First-principles data

## lead cadmium zinc selenide PbCd$_{2}$ZnSe$_{4}$ (Pm)
SevenNet-l3i5 (machine-learned potential) results
shear modulus (VRH average): 7.68 GPa
aggregate Young's modulus Y (VRH): 21.64 GPa
ν (Hill average): 0.408
longitudinal sound velocity v$_{l}$ (polycrystalline): 2.990 km s⁻¹
speed of sound (shear waves, polycrystal): 1.177 km s⁻¹
θ$_{D}$ from the mean sound velocity: 127.2 K